First-principles data

Within HSE06 hybrid DFT, an Al-vacancy complex (Vac_Si–Al_Si) in diamond cubic silicon (charge -1, spin 1, about D3d symmetry, nucleus: Si with 4 Si at 2.34 to 2.36 Å, 2.35 Å from the atom with the most spin, mean of 12 alike) (remark: the ground state is unsure; the isotropic part lacks core polarization) is found to have a ²⁹Si principal hyperfine coupling constant (smallest in magnitude) of 0.05 MHz, an intermediate-magnitude principal value of the ²⁹Si hyperfine tensor of 0.27 MHz and a ²⁹Si principal hyperfine coupling constant of largest magnitude of -3.69 MHz.